An ordered monolayer of the carboxylic acid C12H24O2 (R-COOH → RCOO* + H*, R = undecyl, H* on a surface anion) on HfO<sub>2</sub>(-111) (monoclinic, clean surface) was studied in BEEF-vdW on rev-vdW-DF2 geometries (remark: this kind of calculation missed its lab check), where its more stable of the coverages 2.29 and 4.58 by energy per molecule equals 2.29 molecules/nm².

An ordered monolayer of the thiol C11H24OS (R-SH → RS* + ½ H2, R = 11-hydroxyundecyl) on unmodified copper (100) was studied in BEEF-vdW on rev-vdW-DF2 geometries (remark: this kind of calculation missed its lab check; without the metal adatoms that real thiolates bind), where its energetically most favorable coverage on a per-molecule basis (out of 3.94, 4.51 and 5.26) equals 4.51 molecules/nm².

An ordered monolayer of the thiol C6H6S (R-SH → RS* + H*, R = phenyl, H* on a surface anion) on WO<sub>3</sub>(001) (monoclinic, clean surface) was studied in optB88-vdW on rev-vdW-DF2 geometries (remark: this kind of calculation missed its lab check; at one density or more, protons moved, so the layer isn't quite the equation's product), where its more stable of the coverages 1.84 and 3.69 by energy per molecule equals 3.69 molecules/nm².

An ordered monolayer of the amine C10H6F17N (R-NH2 → RNH2*, R = 1H,1H,2H,2H-perfluorodecyl) on bare α-Al2O3(0001) was studied in optB88-vdW on rev-vdW-DF2 geometries (remark: this kind of calculation missed its lab check), where its energetically most favorable coverage on a per-molecule basis (out of 2.04, 2.56 and 3.41) equals 2.04 molecules/nm².

Within optB88-vdW on rev-vdW-DF2 geometries, an ordered monolayer of the thiol C12H10S (R-SH → RS* + ½ H2, R = biphenyl-4-yl) on unmodified ruthenium (0001) (remark: this kind of calculation missed its lab check) is found to have an energetically most favorable coverage on a per-molecule basis (out of 3.17, 3.97 and 4.54) of 3.17 molecules/nm².

Within r²SCAN+rVV10 on rev-vdW-DF2 geometries, an ordered monolayer of the phosphonic acid C11H25O3P (R-PO(OH)2 → RPO3H* + H*, R = undecyl, H* on a surface anion) on pristine Cu<sub>2</sub>O(111) (remark: this kind of calculation missed its lab check; a non-stoichiometric surface may be more stable; at one density or more, not every molecule is bonded to the surface; at one density or more, protons moved, so the layer isn't quite the equation's product; at one density or more, includes a rearrangement of the surface) is found to have a more stable of the coverages 3.23 and 4.84 by energy per molecule of 3.23 molecules/nm².